Calculated properties

Calculations on SnZn₃Cu₂Ni₂(112) surface [P-4m2, #115] with r²SCAN (remark: on (112), next to Cu, Ni and Zn) yield a r2SCAN final-state (FS) energy of H₂ split into neighbouring adsorbates of -0.55 eV.